low quartz (SiO2), Zn at an interstitial site (Zn_{i})
functional: DFT-HSE06
distance from the Zn atom to its nearest neighbour, O (charge +2): 1.97 Å
distance from the Zn atom to its nearest neighbour, O (charge +1): 2.18 Å
distance from the Zn atom to its nearest neighbour, O (charge 0): 2.16 Å
distance from the Zn atom to its nearest neighbour, Si (charge -2): 2.32 Å